## Hf₃ZrS₂Se₆ [Pm], two-dimensional (2D) nanosheet, 1 layer thick
TPSS results
VBM depth below vacuum: 5.8 eV

## melilite-type K₂CoV₂O₇
MS0 results
max. atomic spin moment ms: 2.619 μB

## Zr₅Cu₂Al intermetallic [I4/mmm]
DFT (r2SCAN) results
formation enthalpy: -0.2 eV atom⁻¹

## La₅Zn₂Sn intermetallic [I4/mcm], neutral tin-on-zinc antisite defect (Sn(Zn)), 32-site supercell, all Δμ = 0 relative to the elemental phases
DFT (PBEsol) results
formation energy: -1.4 eV